Simulation summary

* LaTiN2 (Pmmn, orthorhombic): r2SCAN magnetic moment 0.00 μB per atom